compound & system & theory & remark & result \\
\hline
4H-SiC(0001), with one OH on each top Si atom & MoO2Cl2 adsorbed, 0.98 nm² cell, gas at 10 Pa & transition-state theory on rev-vdW-DF2//r2SCAN+rVV10 & not checked against measurements; on the hexagonally stacked one of this polytype's two terraces & log10(θ) at adsorption-desorption equilibrium for the intact molecule, 250 °C, reactions ignored -10.0 \\
silicon nitride & recoiling N atom, β-Si3N4 type, PKA site: off 3-fold axes, CN = 3 (Si), cell: 182 atoms, 0 K, recoil angle to [-1010] ≈ 3°, to a PKA→neighbor bond vector = 55°, impact parameter b = 0.5 Å for N at 4.1 Å along the recoil direction & r2SCAN molecular dynamics & not checked against measurements; from the kinematics of one head-on collision with a free atom & kinematic threshold energy E_th of incident H ions for any lasting lattice damage 65.5 eV; kinematic threshold energy E_th of incident He ions for any lasting lattice damage 23.7 eV; kinematic threshold energy E_th of incident B ions for any lasting lattice damage 16.7 eV; kinematic threshold energy E_th of incident F ions for any lasting lattice damage 16.8 eV; kinematic threshold energy E_th of incident Ar ions for any lasting lattice damage 21.3 eV; kinematic threshold energy E_th of incident As ions for any lasting lattice damage 30.9 eV \\